Calculations on Ca2Ag3Ga in Cm with PET-OMat-S (machine-learned potential) yield an average volume per atom of 23.2 Å3/atom.
With DFT (r2SCAN), we obtain for Mg2PbSiSb4 in I-4 ((001) in-plane biaxial strain of +0.8%) a strain energy of 0.663 meV atom⁻¹ and an average in-plane normal stress (+ tensile, − compressive) of 0.396 GPa.
Calculations on VSi in P213 with DFT (r2SCAN) (remark: without LO-TO splitting) yield an ω_max(Γ) of 474 cm-1.
Calculations on LaAu5F8 in I-4m2 with PET-MAD-S 1.6 (machine-learned potential) yield a minimum optical phonon frequency ω_min at the Γ point (imaginary modes negative) of -30.45 cm-1.